Computed values

bixbyite In2O3, Te_O, net spin moment: 0 μB for charge +6, 1 μB for charge +5, metastable defect configuration for charge +6 by HISS (remark: it has rearranged away from the named sites; a lower state was found; one charge is never the lowest (negative U); an unsure charge correction; one vibration describes it poorly; from an extrapolated curve; such values missed their lab check) → Huang–Rhys factor in charge state +5, starting from the geometry of charge state +6 85
monolayer h-BN under 1.5% of biaxial tension by r2SCAN+rVV10 (remark: a thin slab's edges, which may be those of its other face) → valence band maximum relative to the vacuum level -6.10 eV, conduction band minimum relative to the vacuum level -0.86 eV
SiO2 on the polar faces of Al0.25Ga0.75N, added Si atom (bonded to 3 N at 1.78 to 1.80 Å; 0.8 Å into the Al0.25Ga0.75N from the interface at the metal face (0001) of Al0.25Ga0.75N) at a Ga dangling bond (backed by three N) with Si in place of the Ga (charge +1; spin moment 1 μB; 0.8 Å into the Al0.25Ga0.75N from the interface at the metal face (0001) of Al0.25Ga0.75N) in a stack by HSE06 ΔSCF (remark: atoms' shifts narrowly missed their lab check; one small model of the interface; the mean of any spin-split line; the frozen core made Si's shifts 12% too large in test molecules; includes this model's interface dipole) → ΔBE(Si 2p) vs. the interior mean of defect-free amorphous SiO2 -0.58 eV
hydroxylated anatase TiO2(001) at a terminal OH coverage of 4.7 nm⁻², O atom (bonded to H and C, and to Ti of the surface) of intact adsorbed BuOH, surface coverage 0.78 nm⁻² by PBEsol ΔSCF on r2SCAN+rVV10 geometries (remark: not checked against measurements; the real surface's full reconstruction is left out) → core-level O 1s binding-energy shift (relative to O bonded to H and C in gaseous BuOH) 0.33 eV
β-Si3N4(0001) with respective NH2 and NH surface densities of 6.0 and 6.0 nm⁻², reaction N-H* + Mg(EtCp)2 → N-Mg(EtCp)* + EtCpH (first ligand exchange), 1.50 nm² supercell by HSE06-D3(BJ)//r2SCAN+rVV10 (remark: r2SCAN+rVV10 missed its lab check on barriers) → Ea (from the adsorbed state) 1.36 eV, barrier height measured from the separated reactants 0.43 eV, transition-state energy relative to the adsorbed products 0.50 eV
reaction Ti(N(CH3)2)3(Cp)* + H* → Ti(N(CH3)2)2(Cp)* + HN(CH3)2* on Si/Ti-terminated C54-TiSi2(131) (axes a < b < c) by rev-vdW-DF2 (remark: this method puts whole depositions too far uphill; an adsorbate's ring lies on the surface, and has nearly left its metal) → energy change of the surface reaction, each species adsorbed on its own -2.41 eV
OH on a GaN(0001) slab with 75% as many F as top Ga atoms, molecularly adsorbed at 0.95 per nm² by r2SCAN+rVV10 (remark: a self-trapped state could be lower; the gap nearly closes, so it's sensitive to the cell and method; the slab has an unscreened polarization field; a bond of the surface opens) → shortest interfacial O-Ga bond, adsorbate O to substrate Ga 2.07 angstrom, largest Δd(O-H) on adsorption -0.008 angstrom
amorphous In-Ga-O with In:Ga = 3:1, O atom (of a hydroxyl; neighbours In at 2.24 Å (which has 6 O), In at 2.28 Å (5 O), In at 2.33 Å (6 O); H at 1.004 Å; 1.0 Å from the defect) at interstitial H (charge +1; as a hydroxyl; nearest metals In at 2.6 Å, In at 2.6 Å, In at 2.6 Å, In at 2.8 Å and In at 3.2 Å) by HSE06 ΔSCF on r2SCAN geometries (remark: a learned potential made the glass; includes a lasting rearrangement of the glass; without the cell's charged background, about 0.2 eV higher per unit of positive charge) → EB(O 1s) − ⟨EB(O 1s, defect-free film)⟩ 0.94 eV